| formula | space group | case | theory | surface energy [J m-2] |
|---|---|---|---|---|
| (100)-oriented ordered Li$_{3}$Ta$_{0.5}$Nb$_{0.5}$Te$_{4}$ surface | P-4m2, No. 115 | - | DFT (r2SCAN) | 0.23 |
| (010)-oriented Hf$_{2}$ZnN surface | Cmcm, No. 63 | - | DFT (r2SCAN) | 1.66 |
| (311)-oriented BaSrSmSbO$_{6}$ surface | F-43m, No. 216 | - | DFT (r2SCAN) | 1.39 |
| Fe4Co3Ge | R-3m | (0001) surface | DFT (r2SCAN) | 1.90 |